Relaxed structures from a DFT study of NO adsorbed on Si(111), with one Cl on each top Si atom

They can include metastable forms and reference structures, such as a clean host or a free molecule. Learned potentials proposed many of the starting structures, and made any amorphous part.

A slab (Cl9H9NOSi54, net moment 1 μB), relaxed in r2SCAN+rVV10 with the first 27 atoms held:
74
Lattice="11.531 0 0 -5.7655 9.9862 0 0 0 28" pbc="T T F"
H 1.921 1.11 5
H 5.765 1.11 5
H 9.609 1.11 5
H 0 4.439 5
H 3.843 4.439 5
H 7.687 4.439 5
H -1.922 7.767 5
H 1.921 7.767 5
H 5.765 7.767 5
Si 1.922 1.11 6.495
Si 5.766 1.11 6.495
Si 9.609 1.11 6.495
Si 0 4.438 6.495
Si 3.844 4.438 6.495
Si 7.687 4.438 6.495
Si -1.922 7.767 6.495
Si 1.922 7.767 6.495
Si 5.766 7.767 6.495
Si 0 0 7.28
Si 3.844 0 7.28
Si 7.687 0 7.28
Si -1.922 3.329 7.28
Si 1.922 3.329 7.28
Si 5.766 3.329 7.28
Si -3.844 6.657 7.28
Si 0 6.657 7.28
Si 3.844 6.657 7.28
Si 0 0 9.628
Si 3.844 0 9.628
Si 7.688 0 9.628
Si -1.922 3.329 9.628
Si 1.922 3.329 9.628
Si 5.766 3.329 9.628
Si -3.843 6.657 9.628
Si 0 6.657 9.628
Si 3.844 6.657 9.628
Si 0 2.219 10.414
Si 3.844 2.219 10.415
Si 7.688 2.219 10.415
Si -1.921 5.547 10.416
Si 1.923 5.548 10.415
Si 5.767 5.548 10.415
Si -3.843 8.876 10.415
Si 0.001 8.876 10.415
Si 3.845 8.876 10.415
Si 0 2.219 12.769
Si 3.844 2.219 12.769
Si 7.689 2.219 12.77
Si -1.921 5.547 12.772
Si 1.922 5.548 12.769
Si 5.767 5.548 12.77
Si -3.843 8.875 12.769
Si 0.001 8.876 12.77
Si 3.844 8.876 12.77
Si 1.923 1.108 13.537
Si 5.767 1.109 13.539
Si 9.611 1.109 13.541
Si 0.002 4.437 13.542
Si 3.845 4.438 13.538
Si 7.688 4.437 13.541
Si -1.921 7.766 13.541
Si 1.923 7.766 13.541
Si 5.767 7.766 13.54
Cl 1.919 1.11 15.601
Cl 5.765 1.11 15.601
Cl 9.611 1.109 15.602
Cl 0.008 4.433 15.604
Cl 3.842 4.441 15.601
Cl 7.687 4.436 15.603
Cl -1.92 7.769 15.603
Cl 1.923 7.766 15.602
Cl 5.768 7.766 15.602
N 3.158 2.634 18.27
O 4.123 2.024 18.366

A slab (Cl9H9NOSi54, net moment 1 μB), relaxed in r2SCAN+rVV10 with the first 27 atoms held:
74
Lattice="11.531 0 0 -5.7655 9.9862 0 0 0 28" pbc="T T F"
H 1.921 1.11 5
H 5.765 1.11 5
H 9.609 1.11 5
H 0 4.439 5
H 3.843 4.439 5
H 7.687 4.439 5
H -1.922 7.767 5
H 1.921 7.767 5
H 5.765 7.767 5
Si 1.922 1.11 6.495
Si 5.766 1.11 6.495
Si 9.609 1.11 6.495
Si 0 4.438 6.495
Si 3.844 4.438 6.495
Si 7.687 4.438 6.495
Si -1.922 7.767 6.495
Si 1.922 7.767 6.495
Si 5.766 7.767 6.495
Si 0 0 7.28
Si 3.844 0 7.28
Si 7.687 0 7.28
Si -1.922 3.329 7.28
Si 1.922 3.329 7.28
Si 5.766 3.329 7.28
Si -3.844 6.657 7.28
Si 0 6.657 7.28
Si 3.844 6.657 7.28
Si 0.001 0 9.628
Si 3.844 0 9.628
Si 7.688 0 9.629
Si -1.921 3.328 9.628
Si 1.922 3.329 9.628
Si 5.766 3.329 9.628
Si -3.843 6.658 9.628
Si 0 6.657 9.628
Si 3.844 6.657 9.628
Si 0.001 2.218 10.415
Si 3.845 2.219 10.415
Si 7.688 2.219 10.415
Si -1.921 5.548 10.414
Si 1.923 5.548 10.415
Si 5.767 5.548 10.414
Si -3.843 8.876 10.416
Si 0.001 8.876 10.415
Si 3.845 8.876 10.415
Si 0 2.218 12.771
Si 3.845 2.218 12.77
Si 7.688 2.218 12.77
Si -1.922 5.548 12.769
Si 1.923 5.546 12.769
Si 5.767 5.548 12.769
Si -3.843 8.877 12.772
Si 0.001 8.876 12.771
Si 3.845 8.876 12.771
Si 1.923 1.11 13.542
Si 5.767 1.108 13.541
Si 9.61 1.109 13.541
Si 0 4.438 13.538
Si 3.846 4.437 13.538
Si 7.689 4.437 13.54
Si -1.921 7.766 13.541
Si 1.923 7.765 13.54
Si 5.767 7.766 13.541
Cl 1.925 1.113 15.604
Cl 5.768 1.108 15.603
Cl 9.611 1.108 15.603
Cl -0.003 4.444 15.601
Cl 3.85 4.437 15.601
Cl 7.69 4.438 15.602
Cl -1.918 7.764 15.602
Cl 1.924 7.762 15.603
Cl 5.766 7.765 15.603
N 1.441 5.85 18.267
O 2.227 5.032 18.431

A slab (Cl9H9NOSi54, net moment 1 μB), relaxed in r2SCAN+rVV10 with the first 27 atoms held:
74
Lattice="11.531 0 0 -5.7655 9.9862 0 0 0 28" pbc="T T F"
H 1.921 1.11 5
H 5.765 1.11 5
H 9.609 1.11 5
H 0 4.439 5
H 3.843 4.439 5
H 7.687 4.439 5
H -1.922 7.767 5
H 1.921 7.767 5
H 5.765 7.767 5
Si 1.922 1.11 6.495
Si 5.766 1.11 6.495
Si 9.609 1.11 6.495
Si 0 4.438 6.495
Si 3.844 4.438 6.495
Si 7.687 4.438 6.495
Si -1.922 7.767 6.495
Si 1.922 7.767 6.495
Si 5.766 7.767 6.495
Si 0 0 7.28
Si 3.844 0 7.28
Si 7.687 0 7.28
Si -1.922 3.329 7.28
Si 1.922 3.329 7.28
Si 5.766 3.329 7.28
Si -3.844 6.657 7.28
Si 0 6.657 7.28
Si 3.844 6.657 7.28
Si -1.913 3.336 9.634
Si 1.915 3.329 9.627
Si 5.772 3.276 9.591
Si -3.823 6.67 9.636
Si -0.003 6.67 9.632
Si 3.824 6.672 9.602
Si -5.761 9.983 9.643
Si -1.929 9.968 9.642
Si 1.958 9.985 9.663
Si 5.758 5.514 10.225
Si 0.001 2.216 10.431
Si 3.84 2.213 10.387
Si 7.7 2.236 10.435
Si -1.911 5.547 10.443
Si 1.917 5.55 10.406
Si 0.018 8.89 10.43
Si -3.858 8.875 10.477
Si 3.886 8.857 10.498
Si 5.302 5.688 12.439
Si 3.851 2.234 12.727
Si 0 2.208 12.79
Si 7.675 2.346 12.791
Si -1.811 5.591 12.8
Si 1.852 5.578 12.757
Si 0.055 8.94 12.789
Si 3.935 8.821 12.893
Si -3.802 8.889 12.854
Si 1.963 1.147 13.541
Si 9.569 1.142 13.546
Si 5.784 1.183 13.549
Si 3.701 4.431 13.492
N 6.664 5.686 13.476
Si 0.03 4.425 13.55
Si -1.846 7.811 13.577
Si 1.946 7.781 13.578
Si 7.922 4.521 13.765
Si 5.894 8.061 14.076
O 6.272 6.507 14.607
Cl 3.976 4.513 15.523
Cl 5.765 1.16 15.608
Cl 2.107 1.347 15.588
Cl 9.448 1.293 15.597
Cl 0.107 4.461 15.61
Cl -1.886 7.801 15.639
Cl 1.918 7.757 15.64
Cl 8.045 4.346 15.79
Cl 5.72 8.801 15.972

A slab (Cl9H9NOSi54, net moment 1 μB), relaxed in r2SCAN+rVV10 with the first 27 atoms held:
74
Lattice="11.531 0 0 -5.7655 9.9862 0 0 0 28" pbc="T T F"
H 1.921 1.11 5
H 5.765 1.11 5
H 9.609 1.11 5
H 0 4.439 5
H 3.843 4.439 5
H 7.687 4.439 5
H -1.922 7.767 5
H 1.921 7.767 5
H 5.765 7.767 5
Si 1.922 1.11 6.495
Si 5.766 1.11 6.495
Si 9.609 1.11 6.495
Si 0 4.438 6.495
Si 3.844 4.438 6.495
Si 7.687 4.438 6.495
Si -1.922 7.767 6.495
Si 1.922 7.767 6.495
Si 5.766 7.767 6.495
Si 0 0 7.28
Si 3.844 0 7.28
Si 7.687 0 7.28
Si -1.922 3.329 7.28
Si 1.922 3.329 7.28
Si 5.766 3.329 7.28
Si -3.844 6.657 7.28
Si 0 6.657 7.28
Si 3.844 6.657 7.28
Si 0 0 9.628
Si 3.844 0 9.628
Si 7.688 0 9.628
Si -1.922 3.328 9.629
Si 1.922 3.328 9.629
Si 5.766 3.328 9.629
Si -3.844 6.657 9.628
Si 0 6.657 9.628
Si 3.844 6.657 9.628
Si 0.001 2.219 10.415
Si 3.845 2.219 10.416
Si 7.688 2.218 10.416
Si -1.921 5.547 10.415
Si 1.923 5.547 10.415
Si 5.766 5.547 10.416
Si -3.843 8.876 10.414
Si 0.001 8.876 10.414
Si 3.845 8.876 10.415
Si 0.001 2.218 12.77
Si 3.845 2.218 12.771
Si 7.688 2.218 12.771
Si -1.922 5.547 12.77
Si 1.923 5.547 12.77
Si 5.766 5.547 12.771
Si -3.844 8.876 12.769
Si 0.001 8.876 12.769
Si 3.845 8.876 12.77
Si 1.923 1.109 13.541
Si 5.767 1.108 13.543
Si 9.61 1.109 13.541
Si 0.001 4.437 13.539
Si 3.845 4.437 13.542
Si 7.689 4.437 13.542
Si -1.921 7.766 13.538
Si 1.923 7.766 13.538
Si 5.767 7.766 13.541
Cl 1.923 1.108 15.603
Cl 5.768 1.102 15.604
Cl 9.612 1.108 15.603
Cl 0.002 4.437 15.601
Cl 3.844 4.438 15.603
Cl 7.691 4.438 15.603
Cl -1.921 7.772 15.602
Cl 1.925 7.772 15.602
Cl 5.768 7.766 15.602
N 0.013 7.433 18.273
O -0.024 6.293 18.39
